Simulation summary

[vdW-DF] HfSn2SiO8 in C2: average electron effective mass = 0.81 m_0
[r2SCAN+D4] ordered In1.5Al0.5O3 in Cm: average electron effective mass = 0.23 m_0
[mBJ] InP3O9 (indium metaphosphate) in Cc: average electron effective mass = 0.75 m_0
[r2SCAN+D3(BJ)] In4TeSeS2 in Pm, two-dimensional (2D) nanosheet, 2 layers: average electron effective mass = 0.21 m_0
[DFT (PBE)] Li3PSe2S2 in Fmm2 (remark: doubtful): average electron effective mass = 1.10 m_0
[PBE+D3(BJ)] AlIn5P5As in P1: average electron effective mass = 0.07 m_0
[DFT (PBEsol)] Cs2PtF6 (caesium hexafluoroplatinate(IV)) in Fm-3m: average electron effective mass = 2.57 m_0
[mBJ] ordered Na1.5Li0.5O in Pn-3m: average electron effective mass = 0.57 m_0
[DFT-LDA] Mg2CdHg2S2Te3 in Cm: average electron effective mass = 0.07 m_0
[rev-vdW-DF2] molybdite (molybdic oxide), two-dimensional (2D) nanosheet, 2 layers: average electron effective mass = 0.61 m_0
[mBJ] YScTa2O8 in P2 (remark: doubtful): average electron effective mass = 2.34 m_0
[r2SCAN meta-GGA] Sr4HfTiZr2O12 in P4/m: average electron effective mass = 0.81 m_0
[PBE+D3(BJ)] Ga4TeSe3 in Cm: average electron effective mass = 0.11 m_0
[DFT (PBEsol)] CaCdS2O8 in Amm2: average electron effective mass = 0.52 m_0
[DFT-LDA] MgSiO3 (magnesium metasilicate) in C2/m: average electron effective mass = 0.42 m_0
[DFT-LDA] Ga2Al3As2Sb2P in Cm: average electron effective mass = 0.10 m_0
[rSCAN] Ti4PdPt3Sn3Si in R3m: average electron effective mass = 1.40 m_0
[DFT (PBE)] GaAl5Sb5As in Pmm2: average electron effective mass = 0.08 m_0
[mBJ] SnGe2SiO8 in Pm: average electron effective mass = 0.32 m_0
[r2SCAN+D3(BJ)] MgCdZn2O4 in Pm: average electron effective mass = 0.21 m_0
[PW91] LaLuZr2O7 in Imma: average electron effective mass = 0.66 m_0
[DFT (PBEsol)] Y2TaNbO8 in C2: average electron effective mass = 3.00 m_0
[TPSS] ordered Sn0.75Ge0.25O in I4mm: average electron effective mass = 0.27 m_0
[PBE+D3(BJ)] Hf2ZrS6 in R-3, two-dimensional (2D) nanosheet, 1 layer: average electron effective mass = 0.44 m_0